Calculated properties

1. Mg8As4Br3Cl (R-3m): SevenNet-0 (machine-learned potential) elastic constant C<sub>11</sub> 68.54 GPa, elastic constant C<sub>12</sub> 42.78 GPa, elastic constant C<sub>13</sub> 20.56 GPa, elastic constant C<sub>33</sub> 76.17 GPa, elastic constant C<sub>44</sub> -6.74 GPa, maximum phonon frequency at Γ (simulation cell) 246.7 cm-1
2. Sr<sub>2</sub>ScVO<sub>6</sub> (I4/m): PBEsol elastic constant C<sub>11</sub> 277.3 GPa, elastic constant C<sub>12</sub> 95.34 GPa, elastic constant C<sub>13</sub> 111.6 GPa, elastic constant C<sub>33</sub> 312.7 GPa
3. Zn<sub>2</sub>PCl (P3m1): PBE+D3(BJ) (remark: doubtful) elastic constant C<sub>11</sub> 67.32 GPa, elastic constant C<sub>12</sub> 80.58 GPa, elastic constant C<sub>13</sub> 12.17 GPa, elastic constant C<sub>33</sub> 44.19 GPa, elastic constant C<sub>44</sub> 7.48 GPa
4. TaNbN (P3m1): PET-MAD-S 1.6 (machine-learned potential) elastic constant C<sub>11</sub> 355.4 GPa, elastic constant C<sub>12</sub> 149.0 GPa, elastic constant C<sub>13</sub> 173.9 GPa, elastic constant C<sub>33</sub> 380.1 GPa, elastic constant C<sub>44</sub> -30.26 GPa
5. ScAlO<sub>3</sub> (R-3c): SevenNet-l3i5 (machine-learned potential) (remark: doubtful: the cell is unstable against strain in DFT) elastic constant C<sub>11</sub> -1819 GPa, elastic constant C<sub>12</sub> 2415 GPa, elastic constant C<sub>13</sub> 95.90 GPa, elastic constant C<sub>33</sub> 298.5 GPa, elastic constant C<sub>44</sub> 11.88 GPa
6. bcc In: PET-OMat-S (machine-learned potential) elastic constant C<sub>11</sub> 43.30 GPa, elastic constant C<sub>12</sub> 35.20 GPa, elastic constant C<sub>44</sub> -0.10 GPa
7. IrPd<sub>2</sub>NiGe<sub>2</sub> (P-4m2): SevenNet-0 (machine-learned potential) elastic constant C<sub>11</sub> 163.3 GPa, elastic constant C<sub>12</sub> 136.5 GPa, elastic constant C<sub>13</sub> 139.9 GPa, elastic constant C<sub>33</sub> 272.1 GPa, elastic constant C<sub>44</sub> -8.26 GPa
8. CdZn2Te2Se (P3m1): PET-OMat-S+D3(BJ) (machine-learned potential) elastic constant C<sub>11</sub> 68.49 GPa, elastic constant C<sub>12</sub> 35.01 GPa, elastic constant C<sub>13</sub> 32.23 GPa, elastic constant C<sub>33</sub> 86.39 GPa, elastic constant C<sub>44</sub> -4.03 GPa, maximum phonon frequency at Γ (simulation cell) 216.3 cm-1
9. TaNiAl<sub>2</sub> (I-4m2): EAM (force field) (remark: doubtful: it relaxed to a cell whose proportions differ from the given one's by over 8%) elastic constant C<sub>11</sub> 112.3 GPa, elastic constant C<sub>12</sub> 144.8 GPa, elastic constant C<sub>13</sub> 128.5 GPa, elastic constant C<sub>33</sub> 157.6 GPa, elastic constant C<sub>44</sub> 64.25 GPa
10. Mg<sub>3</sub>PbO<sub>4</sub> (I4mm): PBE+D3(BJ) (remark: doubtful: the cell is unstable against strain in DFT) elastic constant C<sub>11</sub> 240.5 GPa, elastic constant C<sub>12</sub> 11.98 GPa, elastic constant C<sub>13</sub> 3.30 GPa, elastic constant C<sub>33</sub> 21.07 GPa, elastic constant C<sub>44</sub> 0.51 GPa
11. bcc Ni: MEAM (force field) elastic constant C<sub>11</sub> 91.27 GPa, elastic constant C<sub>12</sub> 226.8 GPa, elastic constant C<sub>44</sub> 158.6 GPa
12. AgCuAl<sub>3</sub> (P3m1): EAM (force field) elastic constant C<sub>11</sub> 55.10 GPa, elastic constant C<sub>12</sub> 94.14 GPa, elastic constant C<sub>13</sub> 60.58 GPa, elastic constant C<sub>33</sub> 120.0 GPa, elastic constant C<sub>44</sub> 5.38 GPa
13. TaGaP (P-62m): PBEsol (remark: doubtful: the cell is unstable against strain in DFT) elastic constant C<sub>11</sub> 183.4 GPa, elastic constant C<sub>12</sub> 211.6 GPa, elastic constant C<sub>13</sub> 115.0 GPa, elastic constant C<sub>33</sub> 205.7 GPa, elastic constant C<sub>44</sub> 39.05 GPa
14. Ti<sub>2</sub>Co<sub>3</sub>Al<sub>3</sub> (R3m): PET-OMat-S (machine-learned potential) elastic constant C<sub>11</sub> 150.0 GPa, elastic constant C<sub>12</sub> 76.52 GPa, elastic constant C<sub>13</sub> 90.74 GPa, elastic constant C<sub>33</sub> 201.5 GPa, elastic constant C<sub>44</sub> 15.34 GPa
15. CoPd<sub>3</sub>Ag<sub>5</sub>Sn<sub>3</sub> (P3m1): MACE-MPA-0 (machine-learned potential) elastic constant C<sub>11</sub> 142.9 GPa, elastic constant C<sub>12</sub> 79.37 GPa, elastic constant C<sub>13</sub> 60.63 GPa, elastic constant C<sub>33</sub> 138.0 GPa, elastic constant C<sub>44</sub> 12.33 GPa, maximum phonon frequency at Γ (simulation cell) 164.8 cm-1
16. WAu<sub>7</sub> (Im-3m): PBE elastic constant C<sub>11</sub> 154.7 GPa, elastic constant C<sub>12</sub> 162.2 GPa, elastic constant C<sub>44</sub> 40.63 GPa, maximum phonon frequency at Γ (simulation cell) 142.1 cm-1